Q: What does r2SCAN give for the (001) surface of LuAlO3 perovskite (outermost layer O, subsurface 2 O and Lu)?
A: The offset of occupied surface levels above the VB edge is 0.18 eV, the surface LUMO depth below the bulk conduction band minimum is 2.50 eV and the mean of the two principal surface stresses (tension positive) is 5.0 N/m.